DFT results

With transition-state theory on r2SCAN+rVV10, we obtain for the reaction SiMe(NMe2)3 → SiC7H21N3(H)* (in which the surface's O-H bond parts, with what it took from the surface in brackets; SiMe(NMe2)3 = tris(dimethylamino)(methyl)silane) on amorphous SiO₂ with 4.1 OH per 100 Å² of surface (surface cell area 1.45 nm², p = 10 Pa) (remark: this method missed its lab check on sticking probabilities; one patch of a glass that a learned potential made; the adsorbed and transition states count from slightly different forms of the surface; the product can fall back, so it assumes a further step that takes 1 s; the reference surface relaxed to a lower form; the slab has a lower form) a log10 of the net rate per site in s⁻¹, ignoring competing reactions (150 °C) of -0.1, a log10 of the net rate per site in s⁻¹, ignoring competing reactions (250 °C) of -3.0, a log10 of the net rate per site in s⁻¹, ignoring competing reactions (350 °C) of -5.0 and a log10 of the net rate per site in s⁻¹, ignoring competing reactions (450 °C) of -6.5.